{"formula": "gaseous Al(SiCl3)Cl2", "case": "name: dichloro(trichlorosilyl)aluminium", "xc": "ωB97M-V//ωB97X-D3(BJ)", "Cl 3p share of the orbital emptied by vertical ionization [%]": 62, "Si 3p share of the orbital emptied by vertical ionization [%]": 13, "Al 3s share of the orbital emptied by vertical ionization [%]": 7, "Al 3p share of the orbital emptied by vertical ionization [%]": 6, "Si 3s share of the orbital emptied by vertical ionization [%]": 6, "share of the orbital emptied by vertical ionization that lies outside the free atoms' occupied shells [%]": 6}
{"formula": "gaseous NbCl5(AsH3)", "case": "name: (arsine)pentachloroniobium", "xc": "ωB97M-V//ωB97X-D3(BJ)", "Cl 3p share of the orbital emptied by vertical ionization [%]": 52, "As 4p share of the orbital emptied by vertical ionization [%]": 30, "As 4s share of the orbital emptied by vertical ionization [%]": 7, "H 1s share of the orbital emptied by vertical ionization [%]": 6, "root-mean-square radius of the orbital emptied by vertical ionization [Å]": 2.4}
{"formula": "gaseous BEtCl2", "case": "name: dichloro(ethyl)borane", "xc": "ωB97M-V//ωB97X-D3(BJ)", "Cl 3p share of the orbital emptied by vertical ionization [%]": 53, "C 2p share of the orbital emptied by vertical ionization [%]": 32, "H 1s share of the orbital emptied by vertical ionization [%]": 7, "root-mean-square radius of the orbital emptied by vertical ionization [Å]": 2.0}
{"formula": "gaseous AlCl3(NMe3)", "case": "name: trichloro(trimethylamine)aluminium", "xc": "ωB97M-V//ωB97X-D3(BJ)", "Cl 3p share of the orbital emptied by vertical ionization [%]": 99, "root-mean-square radius of the orbital emptied by vertical ionization [Å]": 2.3}
{"formula": "gaseous LaCl3(C2H4)", "case": "name: trichloro(ethylene)lanthanum", "xc": "ωB97M-V//ωB97X-D3(BJ)", "Cl 3p share of the orbital emptied by vertical ionization [%]": 96, "root-mean-square radius of the orbital emptied by vertical ionization [Å]": 2.7}
{"formula": "gaseous InCl3(PH3)", "case": "name: trichloro(phosphine)indium", "xc": "ωB97M-V//ωB97X-D3(BJ)", "Cl 3p share of the orbital emptied by vertical ionization [%]": 68, "P 3p share of the orbital emptied by vertical ionization [%]": 23, "P 3s share of the orbital emptied by vertical ionization [%]": 5, "root-mean-square radius of the orbital emptied by vertical ionization [Å]": 2.6}
{"formula": "gaseous Al2Cl6", "case": "name: aluminium trichloride dimer", "xc": "ωB97M-V//ωB97X-D3(BJ)", "Cl 3p share of the orbital emptied by vertical ionization [%]": 99, "root-mean-square radius of the orbital emptied by vertical ionization [Å]": 3.2}
{"formula": "gaseous CHCl=CHCl", "case": "name: (Z)-1,2-dichloroethylene", "xc": "ωB97M-V//ωB97X-D3(BJ)", "Cl 3p share of the orbital emptied by vertical ionization [%]": 49, "C 2p share of the orbital emptied by vertical ionization [%]": 48, "root-mean-square radius of the orbital emptied by vertical ionization [Å]": 1.8}
{"formula": "gaseous LiCl", "case": "name: lithium chloride", "xc": "ωB97M-V//ωB97X-D3(BJ)", "Cl 3p share of the orbital emptied by vertical ionization [%]": 99, "root-mean-square radius of the orbital emptied by vertical ionization [Å]": 1.2}
{"formula": "gaseous CHFCl2", "case": "name: dichlorofluoromethane", "xc": "ωB97M-V//ωB97X-D3(BJ)", "Cl 3p share of the orbital emptied by vertical ionization [%]": 99, "root-mean-square radius of the orbital emptied by vertical ionization [Å]": 1.8}
{"formula": "gaseous HfCl4(NHMe2)", "case": "name: tetrachloro(dimethylamine)hafnium", "xc": "ωB97M-V//ωB97X-D3(BJ)", "Cl 3p share of the orbital emptied by vertical ionization [%]": 98, "root-mean-square radius of the orbital emptied by vertical ionization [Å]": 2.2}
{"formula": "gaseous Si(SiH3)Cl3", "case": "name: trichloro(silyl)silane", "xc": "ωB97M-V//ωB97X-D3(BJ)", "Cl 3p share of the orbital emptied by vertical ionization [%]": 48, "Si 3p share of the orbital emptied by vertical ionization [%]": 35, "H 1s share of the orbital emptied by vertical ionization [%]": 7, "Si 3s share of the orbital emptied by vertical ionization [%]": 5, "share of the orbital emptied by vertical ionization that lies outside the free atoms' occupied shells [%]": 5, "root-mean-square radius of the orbital emptied by vertical ionization [Å]": 2.2}
{"formula": "gaseous GaHCl2", "case": "name: dichlorohydridogallium", "xc": "ωB97M-V//ωB97X-D3(BJ)", "Cl 3p share of the orbital emptied by vertical ionization [%]": 88, "H 1s share of the orbital emptied by vertical ionization [%]": 9, "root-mean-square radius of the orbital emptied by vertical ionization [Å]": 1.8}
{"formula": "gaseous ZnCl2(PMe3)", "case": "name: dichloro(trimethylphosphine)zinc", "xc": "ωB97M-V//ωB97X-D3(BJ)", "Cl 3p share of the orbital emptied by vertical ionization [%]": 47, "P 3p share of the orbital emptied by vertical ionization [%]": 30, "P 3s share of the orbital emptied by vertical ionization [%]": 6, "Zn 3d share of the orbital emptied by vertical ionization [%]": 5, "C 2p share of the orbital emptied by vertical ionization [%]": 5, "H 1s share of the orbital emptied by vertical ionization [%]": 5}